Computed values

Q: What does rev-vdW-DF2 give for Ru(acac)2(CO)2* -> Ru(CH3C(O)CHC(CH2)O)(acac)(CO)2* + H* on Ru(0001), Si precoverage 12.6 per nm² (1.59 nm² cell, acac: acetylacetonate) (remark: this method missed its lab check on clean surfaces' barriers; the layer has a lower arrangement that the search missed; the search may have missed a lower arrangement of the layer; DFT didn't follow the whole path)?
A: The transition-state energy referenced to the vapor-phase reactant is -0.28 eV.

Task: estimate the rev-vdW-DF2 result for CH3CH2I* dissociation to C2H5* + I* on CH2CHCH2/Rh(111) with 3.0 CH2CHCH2 species/nm² (surface cell area 1.01 nm²) (remark: this method missed its lab check on clean surfaces' barriers; any barrier to entering the layer is left out).
Answer: transition-state energy referenced to the vapor-phase reactant -0.52 eV

Q: What does RPBE//rev-vdW-DF2 give for the reaction Mo(PF3)6* → Mo(PF3)5* + PF3* on Si-terminated tetragonal MoSi2(112) precovered with 1.8 PF3 per nm² (surface cell area 1.65 nm²) (remark: counts from the reactant's rearranged layer)?
A: The transition-state energy referenced to the vapor-phase reactant is 2.00 eV and the transition-state energy relative to that on the clean surface, both referenced to the gas phase is 0.03 eV.

Q: What does optB88-vdW//rev-vdW-DF2 give for the reaction CH4* → CH3* + H* on Si-terminated C54-TiSi2(111) precovered with 10.3 CH3 per nm² (1.36 nm² cell) (remark: the same calculation in rev-vdW-DF2 missed its lab check on clean surfaces' barriers; the layer has a lower arrangement that the search missed; the barrier may be too high, as the path starts above the reactants' lowest state; the surface itself rearranges; counts from the reactant's rearranged layer; the top may be too high, as its layer is in a higher form than the reactant's; may include a further rebuilding of the surface)?
A: The transition-state energy referenced to the vapor-phase reactant is 2.89 eV and the transition-state energy relative to that on the clean surface, both referenced to the gas phase is 1.60 eV.